Calculated properties

r2SCAN+rVV10 with HSE06 band edges predicts that the point defect F_O in Bi₆TeO₁₂ [R3̄] (18f (0.04, 0.2, 0.39)) has a (1-/1+) defect level above the top of the valence band of 2.30 eV and a (1-/1+) defect level below the bottom of the conduction band of 1.23 eV.

HSE06 gives the (Ti_Hf + Oᵢ) complex in polar orthorhombic hafnium oxide [Pca2₁] (remark: Ti_Hf–O_i(-6) may not be converged) a (6-/4-) defect level above the top of the valence band of 5.88 eV and a (6-/4-) defect level below the bottom of the conduction band of 0.20 eV.

r²SCAN predicts that the (130) face of ScPtZn [Cmcm] (top layer Pt, then Sc) has a displacement of surface platinum atoms away from the middle of the slab of -0.22 Å.

HSE06 predicts that the (10-10) surface of Al4B6O15 [R3] (ending in O over B (out of BO2), O, BO (out of B4O4) and O, from the bulk band edges) has an ionization potential (IP) of 9.44 eV.